{"compound": "La2Pd6SnB", "space_group": "R-3m, #166", "method": "r2SCAN", "nearest neighbours (Pd–B) [Å]": 2.08, "nearest neighbours (Pd–Sn) [Å]": 2.70, "nearest neighbours (La–Pd) [Å]": 3.02}
{"compound": "ScMgAg2", "space_group": "Fm-3m, #225", "method": "r2SCAN", "nearest neighbours (Mg–Ag) [Å]": 2.91, "nearest neighbours (Sc–Ag) [Å]": 2.91}